First-principles data

triclinic InO10U3 (#2); r²SCAN+U; maximum spin moment within an atomic sphere: 0.86 μ_B
Ca4ZnAl (P4/mmm); r2SCAN; Im ε_inter at ħω = 3 eV: 4.5; Im ε_inter at ħω = 5 eV: 2.9
monoclinic Al4Pd2Sr3 (#12); r2SCAN; principal component of the electric field gradient at the palladium site: -5.34 ×10²¹ V/m²; quadrupole asymmetry parameter for palladium: 0.36; size of the Pd NMR quadrupolar coupling CQ: 85.3 MHz; highest Pd NQR frequency: 25.0 MHz
PdAu3 (I4/mmm); r2SCAN (remark: metallic, and in good metals electrons carry most of the heat); electronic heat conductivity λe at 300 K by the Wiedemann–Franz–Lorenz law: 290 W m-1 K-1; Pugh's ratio B/G: 5.62; vl: 3.40 km/s; speed of sound (transverse waves): 1.29 km/s; mean sound velocity vm: 1.46 km/s; Debye temperature θD: 170 K; minimum lattice thermal conductivity κ_min: 0.51 W m-1 K-1